First-principles data

With scalar-relativistic r2SCAN, we obtain for an isolated pair of neutral La and Hg atoms (lowest electronic state found, classical scattering by the repulsive part of the potential, Hg striking La at rest, by laboratory energy) (remark: not checked against measurements) a Sn at 244 eV of 707 eV Å², a Sn at 733 eV of 1390 eV Å², a Sn at 2444 eV of 2730 eV Å² and a Sn at 7332 eV of 4620 eV Å².
Calculations on a Ga atom (neighbours O at 1.82, 1.85, 1.86 and 1.91 Å; nearest metal Ga at 3.01 Å; 4.0 Å from the defect) at an O vacancy holding one H (charge 0; as H on metal; the missing O was bonded to 3 Ga; nearest metals Ga at 1.8 Å, Ga at 2.0 Å, Ga at 2.6 Å, Ga at 2.7 Å and Ga at 3.0 Å) in Ga2O3 in the amorphous state with HSE06 on r2SCAN geometries (remark: not checked against measurements; a learned potential made the glass; it may ionize in a larger cell; this method's Ga and In couplings were 30 to 70% too small in two measured radicals; the isotropic part lacks core polarization; this form is never the stable one in HSE06) yield an isotropic ⁶⁹Ga hyperfine interaction A_iso of 125 MHz, a principal hyperfine parameter Aii(⁶⁹Ga), smallest by absolute value of 122 MHz, a ⁶⁹Ga hyperfine principal value (intermediate in magnitude) of 123 MHz and a largest-magnitude principal value of the ⁶⁹Ga hyperfine tensor of 128 MHz.
Calculations on a Si dangling bond with two C back-bonds and one N back-bond near the nitridated SiO₂/4H-SiC(11-20) interface (0.6 Å into the 4H-SiC from interface 1, total charge 0, reaction: Si• + H2O → Si-OH + H) with r²SCAN (remark: one path at one site in one model; an end point may not be fully relaxed; the path dips below its end; not checked against measurements) yield a reaction energy, ΔE of -0.02 eV.
With r2SCAN ΔSCF on r2SCAN+rVV10 geometries, we obtain for an N atom (in C4H13N2Si; bonded to 2 C and Si, and to Si of the surface) of reacted SiH(NMe2)3 (split into C4H13N2Si (on Si) and C2H6N (on Si)) on bare (100)-oriented silicon surface with asymmetric dimers in a primitive (2×2) pattern (at a coverage of 0.85/nm²) (remark: its lab check passed, but had no case like this; other products may be lower) a N 1s core-level binding energy (CLBE, from the surface's pre-adsorption vacuum level, aligned to one measured peak) of 405.25 eV.
With DD-PBE0, we obtain for F on O's site in amorphous In-Ga-Zn oxide (In:Ga:Zn = 2:3:1) (at an O site originally bonded to Ga at 1.83 Å, In at 2.01 Å, In at 2.33 Å) (remark: a learned potential made the glass; not checked against measurements; one site in one model; the ion has left its site, so it's more like an interstitial near a neutral vacancy) a charge-state transition level (-1/+1) under the CBM of 0.42 eV.
With detailed balance with unit sticking on rev-vdW-DF2, we obtain for ZnF2 on the (110) surface of molybdenum (remark: this method missed its lab check on binding energies; an adsorbate has partly split; some starts fell apart, so it may be short-lived) a log10 of the desorption rate constant in s⁻¹ at 200 °C of -13.0, a log10 of the desorption rate constant in s⁻¹ at 300 °C of -8.1 and a log10 of the desorption rate constant in s⁻¹ at 400 °C of -4.7.
With RPBE ΔSCF on r2SCAN+rVV10 geometries, we obtain for a Si atom (in Cl2Si; bonded to 2 Cl, and to Co of the surface) of reacted SiCl4 (split into Cl2Si (on Co) and 2 × Cl (on Co and Si)) on bare CoSi2(111), ending in a Si-Co-Si trilayer (coverage 0.91 per nm²) (remark: not checked against measurements; other products may be lower) a Si 2p3/2 binding energy shift relative to Si bonded to 4 Cl in gas-phase SiCl4, with the work function of the adsorbate-free surface added of -3.76 eV.
With PBEsol on r2SCAN+rVV10 geometries, we obtain for rutile TiO2 with 1 Ca for Ti and 1 O vacancy in 16 formula units (lowest arrangement found, stress-free, space group Fmm2, the ideal rutile cell's axes a ≤ b) (remark: this method missed its lab check; the rutile cell can't hold a distortion that may lower it) an optical dielectric constant ε_opt (E ∥ a) of 6.50, an ε∞ (E ∥ b) of 6.50 and a high-frequency relative permittivity parallel to the c axis of 7.65.
Calculations on a C atom (bonded to 3 H and Hf) of intact adsorbed Hf(MeCp)2Me(OMe) on hydroxylated (-111) surface of monoclinic HfO2 with 2.3 terminal and 2.3 bridging OH groups per nm² (at a coverage of 0.76/nm²) with r2SCAN ΔSCF on r2SCAN+rVV10 geometries (remark: not checked against measurements) yield a core-level C 1s binding-energy shift (relative to C bonded to 3 H and Hf in gaseous Hf(MeCp)2Me(OMe)) of -0.53 eV, an initial-state part of the C 1s shift (relative to C bonded to 3 H and Hf in gaseous Hf(MeCp)2Me(OMe)) of 0.50 eV and a final-state (screening) part of the C 1s shift (relative to C bonded to 3 H and Hf in gaseous Hf(MeCp)2Me(OMe)) of -1.03 eV.
Calculations on the third intermediate in the aqueous cleavage of the Si-N bond of Si(SiH3)(NH2)2-NHSiH3 (a cluster model of silicon-rich nitride) by H3PO4 (3 further explicit waters, etchant at 1 mol/L, associative path; at this point: adduct) with ωB97M-V/SMD//B3LYP-D4 yield a Wiberg bond order (WBO) of the silicon–nitrogen bond to the leaving group of 0.42, a partial charge on the central Si from IAO population analysis of 1.36 e, an IAO charge q(N) of the leaving atom of -0.94 e and a Wiberg bond order (WBO) of the new silicon–oxygen bond of 0.66.
Calculations on the gas-phase reaction As(OEt)3 → As(OEt)2 + OEt with a collision-limit estimate on ωB97M(2)//PBE0-D3(BJ) (remark: not checked against measurements) yield a log10 k∞ (s⁻¹), upper bound, 200 °C of -16.2, a log10 k∞ (s⁻¹), upper bound, 300 °C of -9.8 and a log10 k∞ (s⁻¹), upper bound, 400 °C of -5.2.
Calculations on the reaction CH2NH2* → CHNH2* + H* on N/Ti-terminated TiN(100) with r2SCAN+rVV10//rev-vdW-DF2 (remark: not checked against measurements) yield a reaction energy with each species adsorbed separately of 1.22 eV.